First-principles data

| crystal | symmetry | case | theory | remark | result |
|---|---|---|---|---|---|
| Ga vacancy near the interface of coherently strained Al₀.₂₅Ga₀.₇₅N on GaN(0001) | - | 4.2 Å into the Al0.25Ga0.75N from interface 1, the Ga face, (0001), of GaN against Al0.25Ga0.75N | HSE06 | one site in one model; shallow levels aren't counted; the defect moves or rebonds away from this site | stable charge with the Fermi level at the VBM of GaN 4 e; stable charge with the Fermi level at the CBM of GaN -3 e |
| Hf-doped anatase TiO₂ (I41/amd) with 3.12% of the Ti sites substituted (9.1×10²⁰ cm⁻³) | - | without spin-orbit coupling, periodic arrangement of neutral dopant atoms, undoped bulk r2SCAN cell dimensions | LAK on r²SCAN geometries | the same calculation in HSE06 missed its lab check | computed change in the band gap on doping (between the host-like band edges) 0.032 eV |
| the first intermediate in the aqueous cleavage of the Si-Ge bond of SiH3-GeH3 (a cluster model of SiGe) by NH2O⁻ | - | 3 further explicit waters, etchant at 1 mol/L, associative path; at this point: adduct | ωB97M-V/SMD//B3LYP-D4 | - | Si-Ge Wiberg bond order (bond to the leaving group) 0.74; intrinsic atomic orbital charge on the central Si 0.68 e; intrinsic atomic orbital charge on the leaving Ge 0.00 e; Si-O Wiberg bond order (new bond) 0.40 |
| isolated Lu⁰–Re⁰ atom pair | - | vs. Ecm, classical scattering on the repulsive part of V(r), lowest state found | scalar-relativistic PBE0 | not checked against measurements | momentum-transfer cross section (at 100 eV) 4.94 Å²; momentum-transfer cross section (at 300 eV) 3.39 Å²; momentum-transfer cross section (at 1000 eV) 2.08 Å²; momentum-transfer cross section (at 3000 eV) 1.25 Å² |
| Ga-Zn-O in the amorphous phase (Ga:Zn at. ratio 1:1) | - | O atom (bonded to 2 Ga and 1 Zn; 3.10 Å from the defect) at an O vacancy (charge +2; the missing O was bonded to 2 Ga and 1 Zn; nearest metals Ga at 2.7 Å, Ga at 3.2 Å, Ga at 3.3 Å, Zn at 3.4 Å and Ga at 3.5 Å) | r2SCAN | not checked against measurements; a learned potential made the glass; includes a lasting rearrangement of the glass; without the cell's charged background, about 0.2 eV higher per unit of positive charge; with the core hole its sign may differ | initial-state O 1s binding-energy shift (relative to its element's mean in the defect-free film) 0.65 eV; initial-state O 1s binding-energy shift (relative to the same atom without the defect) 0.11 eV |
| gaseous Ru(CO)2(tBu-dad) | - | name: dicarbonyl(1,4-di-tert-butyl-1,4-diazabutadiene)ruthenium | ωB97M-V//ωB97X-D3(BJ) | a ground state's spin is unsure | ground-state spin multiplicity 3 |
| BN | F-43m | C on N's site next to Mg on B's site, charge 0, C3v symmetry, atom: the defect's C, with 3 B and 1 Mg as neighbours | r2SCAN | - | on-site force constant (stiffest axis, with all other atoms held) 38.8 eV/Å²; on-site force constant (middle axis, with all other atoms held) 37.3 eV/Å²; on-site force constant (softest axis, with all other atoms held) 34.8 eV/Å² |
| gallium phosphide | - | substitutional N impurity at the P site paired with interstitial H, charge 0, C3v symmetry, local vibrational mode: the highest of 4, mainly a stretch of N-H | r2SCAN | - | harmonic wavenumber 2841 cm-1; harmonic wavenumber (64-site cell, one k-point) 2847 cm-1; harmonic wavenumber (D in place of the defect's H) 2076 cm-1; harmonic wavenumber (¹⁵N in place of ¹⁴N at the defect's N) 2835 cm-1 |
| Si on Hf's site near the interface of monoclinic HfO2(001) on amorphous SiO2 | - | depth 5.8 Å into m-HfO₂ measured from interface 1, 7 O neighbours | HSE06 | one site in one model; this method missed its lab check | effective correlation energy U (charge -1) 0.02 eV |
| Al1 C1 Ti2 | P6₃/mmc | phosphorus trapped by the titanium vacancy, 5 Ti and 7 Al neighbouring P, after migration of one Al from its own sublattice to that of Ti, energy to create the vacancy included, P supplied by P2 gas, Ti removed to a pure Ti reservoir | r2SCAN | not checked against measurements | solution energy (without zero-point energy) 0.29 eV; solution energy (with zero-point energy) 0.29 eV |
| InAlP2 (P-4m2) with Zn on 3.12% of the Al sites (3.4×10²⁰ cm⁻³) | - | ordered alloy, periodic array of neutral dopants, at the undoped r2SCAN lattice, no spin-orbit coupling | TASK on r²SCAN geometries | the same calculation in HSE06 missed its lab check | optical effective mass of the holes 0.589 m_e; unscreened plasma energy 0.893 eV |
| initially bare W(110), then modified (added H: 1.2 per nm²) | - | recoil ejection of WH from the surface, kick along the outward normal to the group WH as a whole with ligands that it shared with its neighbours, which has 10 W-W and 2 H-W bonds to the surface and whose W lies 1.10 Å below the highest atom, 0.85 nm² cell at 0 K, one trajectory after a recoil of 10.74 eV | r²SCAN molecular dynamics | - | gain in potential energy (at 16.19 fs) 1.17 eV; gain in potential energy (at 33.79 fs) 2.85 eV; gain in potential energy (at 51.39 fs) 4.41 eV; gain in potential energy (at 73.39 fs) 6.25 eV; gain in potential energy (at 99.39 fs) 7.79 eV; gain in potential energy (at 131.92 fs) 8.94 eV |
| amorphous Ga-Zn oxide (Ga:Zn = 1:2) | - | O atom (bonded to 1 Ga and 3 Zn at 1.88 to 2.02 Å), defect-free, quenched sample 6 | r²SCAN with semicore states | such values missed their lab check; a learned potential made the glass | quadrupole coupling C_Q of ¹⁷O 2.14 MHz |
| amorphous In-Ga-Zn oxide (In:Ga:Zn = 1:4:1) | - | O atom (neighbours Ga at 1.88 Å (which has 5 O), Ga at 1.91 Å (6 O), Ga at 2.02 Å (5 O)), defect-free, quenched sample 1, 1 eV broadening, energy scale calibrated to ZnO's measured peak | LAK with a full core hole on r²SCAN geometries | not checked against measurements; a learned potential made the glass | peak cross-section of the O K-edge absorption (1st of 2 peaks) 1.25 Mb; peak cross-section of the O K-edge absorption (2nd of 2 peaks) 0.87 Mb |
| α-cristobalite SiO2(101) with 4.9 single silanols per nm² | - | band of the rock of CH3 bonded to C (mixed with the skeletal bend at CH bonded to two C and O; the 5th highest in wavenumber of 5 such; 2 modes per cell) at the reacting site after the step O-H* + Hf(OiPr)4 → O-Hf(OiPr)3* + iPrOH, 1.6 nm² cell | r²SCAN+rVV10 | such values missed their lab check in r2SCAN+rVV10; the product may have lower forms; less sure, as it couples to atoms that were held | harmonic wavenumber (intensity-weighted mean) 415 cm-1; harmonic wavenumber with D in place of H 352 cm-1 |
| additional Au atom in F-doped silica glass (SiOF) with 7% F | - | defect charge 0, energetically preferred site of each cell, arithmetic mean over cells | r2SCAN | this method missed its lab check; the glass is a bond-switching model | distance from Au to its nearest atom 3.09 Å |
| gaseous PCl(NiPr2) | - | name: chloro(diisopropylamido)phosphorus | ωB97M-V//ωB97X-D3(BJ) | not checked against measurements | adiabatic ionization energy 6.29 eV |
| gaseous Zr(OMe)4(NCMe) | - | name: (acetonitrile)tetramethoxozirconium | ωB97X-D3(BJ) | - | shortest Zr-O distance (center to ligand) 1.933 Å; longest Zr-O distance (center to ligand) 1.955 Å; Zr-N distance 2.530 Å; smallest N-Zr-O angle 78 degrees; largest N-Zr-O angle 180 degrees; smallest O-Zr-O angle 102 degrees |
| Pca2₁ ZrO₂ with 6.25% Ga on cation sites, compensated by vacancies on 1.56% of O sites | - | biaxially strained (-2%) (001) film, single Zr₃₀Ga₂O₆₃ SQS, coherent polarization reversal by exchange of the polar and nonpolar spacer layers | HSE06 on r²SCAN+rVV10 geometries | - | computed band gap (at the transition state) 5.07 eV |
| In-Ga-Zn oxide (amorphous, 3:1:1 metal atomic ratio) | - | In atom (bonded to 6 O; 3.94 Å from the defect) at an O vacancy with one H 4.0 Å away (charge -1; as H on metal; the missing O was bonded to 2 In and 2 Zn; the metals nearest to the vacant site are Ga at 1.6 Å, In at 1.6 Å, Zn at 2.1 Å, Ga at 3.2 Å and Zn at 3.4 Å) | LAK on r²SCAN geometries | such values missed their lab check, which had only other elements; a learned potential made the glass; it may ionize in a larger cell; metals trap two of the electrons, and in HSE06 such forms are almost never as stable as charge +1 | quadrupole coupling C_Q of ¹¹⁵In -123 MHz |
| GeS₂ with an amorphous structure | - | one triplet O2 molecule, at the bottleneck in one periodic cell, closest contact 2.84 Å between O of the gas and S of the glass, opening centred 2.62 Å from the nearest atom of the undisturbed structure | r²SCAN on r²SCAN+rVV10 geometries | not checked against measurements; a learned potential made the glass; the search can miss sites where the gas takes an electron or reacts; the top is approximate, as no saddle converged | barrier to permeation (highest point of the easiest path through the glass, relative to the free gas) 0.47 eV; barrier to diffusion (highest point of the easiest path through the glass, relative to the lowest site) 0.51 eV |
| (2×1)-O on Mo(110), 0.5 ML, threefold hollow adsorption | - | band of the rock of CH3 bonded to Si (the highest in wavenumber of 3 such; 3 modes per cell) at the reacting site after the step SiMe3(NMe2) → SiMe3* + NMe2*, slab model with a cell area of 1.1 nm² | PBEsol | such values missed their lab check in r2SCAN+rVV10; the product may have lower forms | harmonic wavenumber (intensity-weighted mean) 815 cm-1 |
| silicon | - | Al–vacancy pair, lowest-energy structure taken separately for each charge | HSE06 | the spin is unsure | change in formation energy at a hydrostatic volume change of -1.5% (charge -1, Fermi level at the valence band top) -203 meV; change in formation energy at a hydrostatic volume change of +1.5% (charge -1, Fermi level at the valence band top) 160 meV; change in formation energy at -2% biaxial strain in the (001) plane in the most favourable orientation (charge -1, Fermi level at the valence band top) -488 meV; change in formation energy at -1% strain under uniaxial stress along [110] in the most favourable orientation (charge -1, Fermi level at the valence band top) -217 meV; change in formation energy at +1% strain under uniaxial stress along [110] in the most favourable orientation (charge -1, Fermi level at the valence band top) -34 meV |
| β-Ga2O3 | C2/m | Os on Ga's site, on the Ga site with 6 O neighbours at a mean 2.00 Å, net spin 3 μB at charge +2 and 2 μB at charge +1 | DD-r²SCAN + one-dimensional multiphonon theory with HSE06 coupling | from an extrapolated curve; other routes probably dominate; depends on where the coupling is taken; such values missed their lab check badly, and real capture can be far faster | direct multiphonon capture cross-section at 300 K (electron capture at charge +2) 3e-23 cm² |